reaction H2* → 2 H* on Ir(111) precovered with 2.5 (MeCp) per nm², 1.61 nm² cell
functional: rev-vdW-DF2
remark: not checked against measurements
reaction energy (each species adsorbed separately): -0.81 eV

*CH3CH → *CH2CH + *H on the Ni/Si-terminated NiSi(111) facet
functional: r2SCAN+rVV10//rev-vdW-DF2
remark: not checked against measurements
reaction energy (each species adsorbed separately): -0.82 eV

N2H4 + Cl → NH2NH + HCl reaction with all species adsorbed on W(110)
functional: optB88-vdW//rev-vdW-DF2
remark: not checked against measurements
reaction energy (each species adsorbed separately): 1.01 eV

Re(0001) + 1.0 Cl nm⁻² (terrace), etch step *Re + *Cl → ReCl(g) (the Re is an adatom, and takes Cl from the terrace), 1.05 nm² cell
functional: RPBE//r2SCAN+rVV10
remark: not checked against measurements
reaction energy (to the adsorbed products, before desorption): -0.64 eV

Zn(C2H5)* → Zn* + C2H5* on Cu(111)
functional: rev-vdW-DF2
remark: this method puts whole depositions too far uphill
reaction energy (each species adsorbed separately): 0.59 eV

the reaction Al(CH3CH(CH2)CH3)2* + TiBr4* → Al(CH3CH(CH2)CH3)2Br* + TiBr3* on Al-terminated γ-TiAl(110)
functional: RPBE//rev-vdW-DF2
remark: this method puts whole depositions too far uphill; may include the slab's own magnetism
reaction energy (each species adsorbed separately): 0.11 eV

the reaction C2H2* → 2 CH* on Ni(111)
functional: optB88-vdW//rev-vdW-DF2
remark: not checked against measurements
reaction energy (each species adsorbed separately): 0.28 eV

otherwise hydrogen-covered Si0.5Ge0.5(001)-(2×1) surface, epitaxially strained to the Si lattice parameter (−2.0%), reaction Cl* + H* → HCl(g) (recombinative desorption) at neighbouring atoms of two dimers in one row (Si-Cl and Si-H), 2.36 nm² cell
functional: rev-vdW-DF2//r2SCAN+rVV10
remark: not checked against measurements; one random arrangement of the alloy
reaction energy (to the separated products): 3.15 eV
reaction energy (to the adsorbed products, before desorption): 2.87 eV
desorption energy of the gaseous product: 0.28 eV

hydrogenated silicon-rich silicon nitride (SRN, a-SiN:H, H atomic fraction 13%) represented by Si52N56H16, reaction Si-H + H2O → Si-OH + H2 of one molecule with one Si-H bond, at one 1.49 Å bond picked for a low transition state and for a low product, with the attacked Si bonded to 2 H and 2 N, and the leaving H to 1 Si
functional: PBE0-D3(BJ) on r2SCAN+rVV10 geometries
remark: the same calculation in r2SCAN+rVV10 missed its lab check on reaction energies; the glass is a bond-switching model
reaction energy (from the free gas and the empty glass, with the by-product removed to the gas, negative if favourable): -1.21 eV

decomposition of surface-bound COOH to surface-bound CO2 and hydrogen adatom on Rh(211)
functional: r2SCAN+rVV10//rev-vdW-DF2
remark: not checked against measurements; the slab's lower magnetic state isn't used
reaction energy (each species adsorbed separately): -0.45 eV

the reaction CH3NH2* → CH3* + NH2* on Al-terminated Al3Ti(110)
functional: rev-vdW-DF2
remark: not checked against measurements
reaction energy (each species adsorbed separately): -0.53 eV

the reaction CH3C(CH3)NC(CH3)N* → CH3C(CH3)N* + CH3CN* on Co/Si-terminated CoSi(100)
functional: rev-vdW-DF2
remark: not checked against measurements
reaction energy (each species adsorbed separately): -0.34 eV

a-SiO2 with a surface OH coverage of 4.1 per nm², reaction O-H* + HfCl4 → O-HfCl3* + HCl at a full inhibitor layer of butylphosphonic acid (bound by BuPO3H2 + OH* → PC4H10O3* + H2O; 3.4 per nm²), 1.45 nm² cell
functional: HSE06-D3(BJ)//r2SCAN+rVV10
remark: not checked against measurements; one patch of a glass that a learned potential made; the separated products may be too high; the slab has a lower form
reaction energy (from the separated reactants to the separated products): -0.17 eV

hydrogenated amorphous silicon carbide (SiC:H) with 42% H (modelled as Si40C44H60), reaction Si-Si + HF → Si-F + H-Si of one molecule with one Si-Si bond, lowest found in a search over such bonds
functional: r2SCAN on r2SCAN+rVV10 geometries
remark: the same calculation in r2SCAN+rVV10 missed its lab check on reaction energies; the glass is a bond-switching model
reaction energy (from the free gas and the empty glass, negative if favourable): -2.04 eV

acetylacetonate dissociation into CH3C(O)CHC(CH2)O and H on the Al/Sc-terminated (111) surface of Al3Sc, acac: acetylacetonate
functional: r2SCAN+rVV10//rev-vdW-DF2
remark: not checked against measurements
reaction energy (each species adsorbed separately): -0.15 eV

δ-phase ZnCl2(100), ligand transfer Cl* + H(Me2amd) → Me2amd* + HCl (Me2amd = N,N'-dimethylacetamidinate), which hands Me2amd to a top Zn atom (originally bonded to 4 Cl), 1.82 nm² cell
functional: r2SCAN+rVV10
remark: not checked against measurements; other bonds change too; the product has a lower form
reaction energy (from the separated reactants to the separated products): 1.66 eV